First-principles data

## aluminum-doped ZrO2, monoclinic P21/c polymorph, 18.8% cation-site substitution, 4.69% of O sites vacant as compensation, zero stress, one Zr26Al6O61 special quasirandom structure (SQS)
r2SCAN+rVV10 results
density: 5.401 g/cm³
effective polar phonon frequency: 338 cm-1

## HfSiO4 (space group I41/amd), N on O's site next to interstitial H, charge +2, C1 symmetry, atom: the defect's N, with 1 H, 1 O, 1 Si and 1 Hf as neighbours
DFT (r2SCAN) results
single-atom (Einstein) wavenumber (stiffest axis, with all other atoms held): 973 cm-1
single-atom (Einstein) wavenumber (middle axis, with all other atoms held): 780 cm-1
single-atom (Einstein) wavenumber (softest axis, with all other atoms held): 629 cm-1

## fluorine incorporated in place of oxygen in an amorphous In-Zn-O network (In-to-Zn ratio of 1 to 5), site: O, original first shell: 3 Zn at 1.90/1.91/1.92 Å + 1 In at 2.30 Å
hybrid DFT (HSE06) results
remark: a learned potential made the glass; not checked against measurements; one site in one model; may include the glass's own relaxation; the ion has left its site, so it's more like an interstitial near a neutral vacancy
transition level below conduction band (+1/-1): -0.49 eV

## aqueous-phase conversion of [ZrCl3(OH)(H2O)2] to [ZrCl4(H2O)2] with uptake of Cl⁻ and H⁺ and release of H2O
r2SCAN-D4/SMD//B3LYP-D4 with 12 explicit outer waters results
remark: not checked against measurements, and ωB97M-V/SMD's mean absolute error on binding constants is 1.8 log units
log10 of the equilibrium constant at 25 °C: -6.6

## amorphous Al2O3 with 7.2 OH per nm², etch step *Al + *OH + HF(g) + H2O(g) → *Al-F + H2O(g) + H2O(g) (HF turning OH into H2O, with H2O as the proton's relay), 1.11 nm² cell
r2SCAN+rVV10 results
remark: not checked against measurements; a better way to the gas may need less; one patch of a glass that a learned potential made; the surface is metastable, as it has a lower form
desorption energy of both gaseous products: 1.15 eV

## CH3CC adsorbed on Co(0001)
rev-vdW-DF2 results
shortest bond from adsorbate C to surface Co: 1.83 Å
longest C-C bond length within the adsorbate: 1.50 Å
C-H bond length within the adsorbate: 1.10 Å

## amorphous In-Ga-Zn oxide (In:Ga:Zn = 10:1:1), In atom (neighbours O at 2.14, 2.19, 2.19, 2.21 and 2.28 Å; H at 1.82 Å; nearest metal Ga at 3.12 Å; 1.82 Å from the defect) at interstitial H (charge -1; as H on metal; nearest metals In at 1.8 Å, In at 2.1 Å, In at 2.9 Å, In at 2.9 Å and In at 3.2 Å)
DFT (r2SCAN) results
remark: not checked against measurements; a learned potential made the glass; usually not the lowest form at this charge; without the cell's charged background, about 0.2 eV higher per unit of positive charge; with the core hole its sign may differ
initial-state In 1s binding-energy shift (relative to its element's mean in the defect-free film): -0.04 eV
initial-state In 1s binding-energy shift (relative to the same atom without the defect): -0.10 eV

## vacant Si site near the interface between a pseudomorphic Si0.75Ge0.25 layer and its Si(001) substrate, in the Si0.75Ge0.25, 0.7 Å away from interface 1, site bonded to 1 germanium and 3 silicon atoms
hybrid DFT (HSE06) results
remark: one site in one model
net spin moment (charge state -2): 0.00 μB
shortest distance across the vacancy, Si-Si (charge state -2): 2.59 Å

## Ru(0001) slab, initially bare, with Br surface coverage of 7.9 atoms per square nanometre, lateral cell area of 0.76 nm²
r2SCAN+rVV10 results
remark: from a provisional projection
mean ICOHP of the intact back bonds to Ru before the modification (surface Ru bonded to 1 Br of the added atoms): -1.57 eV
mean ICOHP of the intact back bonds to Ru after the modification (surface Ru bonded to 1 Br of the added atoms): -1.52 eV

## amorphous Ga-Zn oxide (Ga:Zn = 1:1), O atom (bonded to 1 Ga and 2 Zn; 2.94 Å from the defect) at interstitial H (charge +1; as a hydroxyl; nearest metals Zn at 2.4 Å, Zn at 2.4 Å, Zn at 2.5 Å, Ga at 2.6 Å and Ga at 2.7 Å)
DFT (r2SCAN) results
remark: not checked against measurements; a learned potential made the glass; includes a lasting rearrangement of the glass; without the cell's charged background, about 0.2 eV higher per unit of positive charge; with the core hole its sign may differ
initial-state O 1s binding-energy shift (relative to its element's mean in the defect-free film): -0.44 eV
initial-state O 1s binding-energy shift (relative to the same atom without the defect): 0.04 eV

## wurtzite GaN (space group P63mc), Cu on Ga's site, charge -1, 1 unpaired electron, no free-carrier scattering, averaged over directions
r2SCAN + T-matrix and Boltzmann transport results
remark: this method missed its lab check on dopants that give free carriers; the defect's scattering is probably a little low; leaves out scattering by the defect's spin or reorientation
lattice thermal conductivity at 300 K (1e17 defects/cm³): 239 W/(m K)
lattice thermal conductivity at 300 K (1e18 defects/cm³): 226 W/(m K)
lattice thermal conductivity at 300 K (1e19 defects/cm³): 169 W/(m K)
lattice thermal conductivity at 300 K (1e20 defects/cm³): 73.6 W/(m K)

## clean W(110) surface, reaction [C6H5N]H* + HfCp2Me2 → [C6H5N]Hf(C5H5)2Me* + CH4 (HfCp2Me2 = bis(cyclopentadienyl)dimethylhafnium) at a full inhibitor layer of aniline (bound by aniline → C6H6N* + ½ H2; 2.0 per nm²), 1.48 nm² surface unit cell, gas-phase pressure of 10 Pa
transition-state theory on rev-vdW-DF2//r2SCAN+rVV10 results
remark: not checked against measurements; with estimated vibrations
log10 of the net rate per site in s⁻¹, ignoring competing reactions (150 °C): -2.8
log10 of the net rate per site in s⁻¹, ignoring competing reactions (250 °C): -3.0
log10 of the net rate per site in s⁻¹, ignoring competing reactions (350 °C): -3.2

## MgO, Co interstitial defect (Co_i), Δμi = 0 for all elements, relative to the elemental phases
rev-vdW-DF2 with HSE06 band edges results
remark: a lower state may be missing; not checked against measurements
formation energy with Fermi level in mid gap: 8.22 eV
most stable charge with Fermi level in mid gap: 1 e

## gas-phase dissociative ionization e⁻ + ZrMeCl3 → ZrCl3⁺ + CH3 + 2 e⁻
ωB97M-V//ωB97X-D3(BJ) results
remark: not checked against measurements
thermochemical threshold energy at 0 K: 10.89 eV

## gas-phase reaction Cu(OMe) → CuH + HCHO
transition-state theory on ωB97M(2)//PBE0-D3(BJ) results
remark: not checked against measurements
log10 of the high-pressure rate constant in s⁻¹ (200 °C): 0.8
log10 of the high-pressure rate constant in s⁻¹ (300 °C): 2.9
log10 of the high-pressure rate constant in s⁻¹ (400 °C): 4.4

## β-Si3N4(0001) with 6.0 NH2 and 6.0 NH per nm², F atom (bonded to Hf; accepting an H bond from N; one of 2 alike) of intact adsorbed HfF4, coverage 0.67 per nm²
PBEsol ΔSCF on r2SCAN+rVV10 geometries results
remark: its lab check passed, but had no case like this
core-level F 1s binding energy (from the vacuum level of the adsorbate-free surface, calibrated to one measured line): 688.80 eV

## gaseous ReMe, name: methylrhenium
ωB97M-V without VV10//ωB97X-D3(BJ) results
dipole moment: 0.37 D

## gas-phase reaction Hf(N(CH3)2)3Cp + SiH(NH2)3 → HfH(N(CH3)2)2Cp + Si(NH2)3(N(CH3)2), second reactant: a molecular model of a hydride on nitride; surface modeled: silicon nitride
transition-state theory with Eckart tunneling on PW6B95-D3(BJ)//ωB97X-D3(BJ) results
remark: not checked against measurements
log10 of the rate constant in cm³ molecule⁻¹ s⁻¹ (100 °C, high-pressure limit): -20.5
log10 of the rate constant in cm³ molecule⁻¹ s⁻¹ (200 °C, high-pressure limit): -20.0
log10 of the rate constant in cm³ molecule⁻¹ s⁻¹ (300 °C, high-pressure limit): -19.6
log10 of the rate constant in cm³ molecule⁻¹ s⁻¹ (400 °C, high-pressure limit): -19.3

## gas-phase dissociative ionization e⁻ + IrCp(CO)(PMe3) → Ir(CO)(PMe3) + Cp⁺ + 2 e⁻
B2GP-PLYP-D3(BJ)//ωB97X-D3(BJ) results
remark: not checked against measurements
thermochemical threshold energy at 0 K: 12.45 eV

## the gas-phase reaction LaCl3(NH3) → LaCl3 + NH3
a collision-limit estimate on ωB97M(2)//PBE0-D3(BJ) results
remark: not checked against measurements
log10 of an upper bound on the high-pressure rate constant in s⁻¹ (200 °C): 4.1
log10 of an upper bound on the high-pressure rate constant in s⁻¹ (300 °C): 6.4
log10 of an upper bound on the high-pressure rate constant in s⁻¹ (400 °C): 8.0

## monoclinic HfO2 (space group P21/c, no. 14), Au substitutional on Hf (AuHf), overall spin moment 0 μB when the defect charge is -1, 1 μB when it is -2
r2SCAN + one-dimensional multiphonon theory with HSE06 coupling results
remark: the host also self-traps holes; other routes probably dominate; such values missed their lab check badly, and real capture can be far faster
direct multiphonon capture cross-section at 300 K (hole capture at charge -2): 3.1e-20 cm²

## Pca2₁ ZrO2 with In on 6.25% and Ta on 6.25% of the cation sites, zero stress, one Zr28In2Ta2O64 special quasirandom structure (SQS)
r2SCAN+rVV10 results
volume per cation site: 33.80 Å³
mean polar displacement of the anions from their fluorite sites: 0.285 Å

## reaction H2* → 2 H* on Si-terminated tetragonal MoSi2(112) precovered with 16.9 F per nm², simulation cell of 1.24 nm² in the surface plane
harmonic transition-state theory on RPBE//rev-vdW-DF2 results
remark: the surface itself rearranges; the barrier may be too high, as the path starts above the reactants' lowest state; the layer rearranges into a higher form than its reference, and a lower one may exist; may include a further rebuilding of the surface; the saddle is mainly another motion than the bond's breaking
log10 of the forward rate constant in s⁻¹ (200 °C): -4.7
log10 of the forward rate constant in s⁻¹ (300 °C): -2.0
log10 of the forward rate constant in s⁻¹ (400 °C): -0.1
log10 of the backward rate constant in s⁻¹ (300 °C, per site at unit coverages): 1.7

## gaseous Ti(OEt), name: ethoxotitanium
PBE0-D3(BJ)//ωB97X-D3(BJ) results
remark: the doublet is spin-contaminated, so the true gap may differ much; a ground state's spin is unsure
electronic energy of the doublet relative to the quartet: 0.19 eV